rVV10 gives ZrHf2S2Se4 [P3m1] a mean electron effective mass of 0.61 electron masses.
WC gives SnGeSi₈ [Cm] (remark: doubtful: the gap is so narrow that the bands may be inverted) a mean electron effective mass of 0.25 electron masses.
vdW-DF3-opt1 gives TaPtGa [F-43m] a mean electron effective mass of 0.18 electron masses.
PBEsol predicts that Y₂SrO₄ [Fd3̄m] has a mean electron effective mass of 0.44 electron masses.
TASK predicts that CuAgZnSiSe4 [I-4] has a mean electron effective mass of 0.18 electron masses.
PBEsol predicts that Cd3Mg2Se2Te3 [R3m] has a mean electron effective mass of 0.09 electron masses.
WC predicts that Al₅Sb₂As₃ [Cm] has a mean electron effective mass of 0.33 electron masses.
r2SCAN gives Pb₂MgS₂Se [Immm] a mean electron effective mass of 0.25 electron masses.
LDA gives Na2Sc2SeTe3 [C2] a mean electron effective mass of 1.52 electron masses.
PBEsol predicts that Zn₃Ca₂O₅ [R3m] has a mean electron effective mass of 0.25 electron masses.
mTASK gives CaAgCsH₄ [I4mm] a mean electron effective mass of 1.81 electron masses.
r2SCAN+D3(BJ) gives Cu₂NaK₃As₂ [Pm] a mean electron effective mass of 0.34 electron masses.